MoCoB (Pnma), compare: mixture / PBEsol against the same mixture relaxed again / energy in PBEsol above the mixture of its competing phases: -46 meV per atom
LaAg₂Bi₂ (Cmcm), compare: mixture / PBEsol against the same mixture relaxed again / energy in PBEsol above the mixture of its competing phases: 24 meV per atom
Cu₂Ta₄O₁₁ (C2/c), compare: mixture / PBEsol against the same mixture relaxed again / energy in PBEsol above the mixture of its competing phases: 30 meV per atom
Cr₄Al₁₃Si₄ (F-43m), compare: mixture / PBEsol against the same mixture relaxed again / energy in PBEsol above the mixture of its competing phases: -97 meV per atom
Sr₂Ag₆In (P-3m1), compare: mixture / PBEsol against the same mixture relaxed again / energy in PBEsol above the mixture of its competing phases: 40 meV per atom
Zr₂AlC MAX phase (P6₃/mmc), compare: mixture / PBEsol against the same mixture relaxed again / energy in PBEsol above the mixture of its competing phases: 22 meV per atom
chalcopyrite CuGaTe2 (I-42d), compare: mixture / PBEsol against the same mixture relaxed again / energy in PBEsol above the mixture of its competing phases: -29 meV per atom
orthorhombic Lu₂W₃O₁₂, compare: mixture / PBEsol against the same mixture relaxed again / energy in PBEsol above the mixture of its competing phases: 8 meV per atom